Cu1 Ir1 Pd1 Ti1 (space group #216), (110) surface, t<sub>film</sub> = 4.3 Å by DFT (r2SCAN) => nearest-neighbor distance averaged over all atoms 2.510 Å, separation of the film's two opposite outermost atomic planes 2.295 Å, smallest interatomic separation 2.464 Å
NaNpCO5 (space group Pmn21), (100) surface, 4.9 Å film by DFT-PBEsol => E<sub>vac</sub> − E<sub>VBM</sub> 3.41 eV
C2 Ti2 V1 (space group #12), neutral v<sub>V</sub> defect, 30-atom host supercell, chemical potentials taken from the elemental phases by DFT (r2SCAN) => energy of formation 3.85 eV
orthorhombic silicon diarsenide, atomically thin sheet, 2 layers thick by r2SCAN+D3(BJ) => calculated E<sub>g</sub> (direct) 1.437 eV